Computed values

| compound | symmetry | system | functional | remark | result |
|---|---|---|---|---|---|
| amorphous In-Ga-Zn oxide (In:Ga:Zn = 1:2:1) | - | metal with a share of the trapped electrons at an O vacancy (charge 0) | LAK ΔSCF on r2SCAN geometries | not checked against measurements; a learned potential made the glass; some sites include a lasting rearrangement of the glass | average Ga 2p chemical shift at 38 gallium sites from the mean gallium binding energy in the defect-free film -0.35 eV; lowest shift in Ga 2p core-electron binding energy (ΔCEBE) among 38 gallium sites, measured from the gallium mean in the defect-free film -0.81 eV; XPS binding-energy shift of Ga 2p from the gallium average in the defect-free film (highest value among 38 sites where the probed atom is Ga) 0.08 eV; 1-standard-deviation spread of the Ga 2p XPS chemical shift over the 38 sites at which that atom is gallium 0.24 eV; average Ga 2p chemical shift for gallium bonded to 3 O (35 sites, relative to the mean gallium binding energy in the defect-free film) -0.35 eV; average Ga 2p chemical shift for gallium bonded to 4 O (3 sites, relative to the mean gallium binding energy in the defect-free film) -0.35 eV |
| amorphous In-Zn-O with In:Zn = 1:3 | - | O atom (bonded to 1 In and 3 Zn; 2.41 Å from the defect) at an O vacancy holding one H (charge -1; as H on metal; the missing O was bonded to 3 In and 1 Zn; nearest metals In at 1.6 Å, In at 2.0 Å, Zn at 2.3 Å, In at 2.7 Å and In at 3.6 Å) | LAK on r2SCAN geometries | such values missed their lab check; a learned potential made the glass; it may ionize in a larger cell; metals trap two of the electrons, and in HSE06 such forms are almost never as stable as charge +1 | C_Q (e²qQ/h) of ¹⁷O 3.31 MHz |
| amorphous Ga-Zn-O with Ga:Zn = 1:1 | - | Ga atom (bonded to 4 O at 1.83 to 1.86 Å) (the higher in coupling of 2 such), sample 6, generated by quenching, no defect introduced | r²SCAN | such values missed their lab check; a learned potential made the glass | NQCC C_Q for Ga-71 -8.6 MHz; quadrupolar asymmetry 0.75 |
| Ti2CN | I41/amd | Cl migration by the interstitial mechanism, at rest Cl takes a site of C and pushes that atom out, in the fastest direction, along [001], under 1 bar of Cl2, as if the solution stayed dilute and no compound formed | r2SCAN+rVV10 + harmonic transition-state theory on rescaled r2SCAN geometries and vibrations | not checked against measurements; the lowest interstitial has a host atom off its site, which may take a high barrier to reach; in the undisturbed crystal it would dissolve less, bind to vacancies much more strongly and perhaps move faster; the small cell strains the interstitial, raising its energy; the small cell strains the saddle, raising its energy; a lower path may have been missed; reaching this path from the most stable site may cost more | log₁₀[Φ/(atoms m⁻¹ s⁻¹)] at 100 °C -129.8; log₁₀[Φ/(atoms m⁻¹ s⁻¹)] at 400 °C -64.3; log₁₀[Φ/(atoms m⁻¹ s⁻¹)] at 800 °C -33.9 |